Task: estimate the optB88-vdW result for a neutral Ba vacancy ($\mathrm{V_{Ba}}$) in BaPdGa (P6$_3$/mmc, no. 194) (24-site supercell, all Δμ = 0 relative to the elemental phases) (remark: doubtful: it includes the strain energy of another functional's geometry).
Answer: E$_f$ 2.96 eV